Computed values

PBEsol predicts that Sb substituting for Si at the coincidence interface of tetragonal MoSi2(110) with Ru(0001) (one solute atom per 1.24 nm², matched at 7:19 surface cells, rotated by 4.2°, Ru strained by 1.6% and 1.3%) (remark: not checked against measurements; an idealized interface, with no sites tried inside the Ru) has an impurity segregation energy at the most favourable site with respect to a substitutional lattice site in bulk MoSi$_{2}$ (negative = exothermic) of -0.46 eV.